DFT results

Calculations on Co2NiPt (Pmmm, orthorhombic) with EAM (force field) yield a cell volume per atom of 11.8 Å3/atom.
Calculations on BaCaCu4O4 (I-4m2, tetragonal) with PBEsol yield a cell volume per atom of 14.8 Å3/atom.
Calculations on HgPbSe2 (P-6m2, hexagonal) (at 1 GPa) with optB88-vdW yield a cell volume per atom of 33.9 Å3/atom.
With PBEsol, we obtain for SiGe5N8 (Pm) (+1.5% uniaxial strain along [001]) a cell volume per atom of 12.1 Å3/atom.
Calculations on Ba2O6TiZr (Fm-3m, cubic) (biaxially strained by +1% in the (001) plane) with SCAN yield a cell volume per atom of 13.9 Å3/atom.
Calculations on RbNbF3 (Pm-3m) with PBE (remark: doubtful: a missing or small moment may come from starting with too little spin, or none) yield a cell volume per atom of 16.5 Å3/atom.
With PBEsol, we obtain for F2Ga2HfP4Zr (Imm2, orthorhombic) a cell volume per atom of 18.8 Å3/atom.
With PET-OMat-S (machine-learned potential), we obtain for ordered Si0.5Ge0.25Sn0.25 (P-4m2, tetragonal) (biaxially strained by +1.2% in the (001) plane) a cell volume per atom of 25.2 Å3/atom.